First-principles data

InGa2AlSb4 (space group I-4)
functional: DFT (PBEsol)
computed band gap: 0.3 eV

Mg2HgZnTe3S (space group Cm)
functional: r2SCAN+rVV10
computed band gap: 1.4 eV

triclinic InAlCdSeTe$_{3}$ (space group P1)
functional: evGW0@r2SCAN
computed band gap: 2.4 eV

tetragonal AlCu$_{8}$ (space group I4/mmm)
functional: HSE06 hybrid DFT
computed band gap: 0.0 eV

monoclinic FeCrB$_{8}$ (space group P2/m)
functional: SOGGA
computed band gap: 0.0 eV

CaLaZn3In (space group P3m1)
functional: HSE06 hybrid DFT
computed band gap: 0.0 eV

monoclinic SnPdSe$_{4}$ (space group C2/m)
functional: PBEsol0
computed band gap: 0.9 eV

orthorhombic SnSe$_{2}$ (space group C222$_{1}$)
functional: PBEsol+D3(BJ)
computed band gap: 0.8 eV
observed: SnSe2 (P-3m1): band gap = 1.0 eV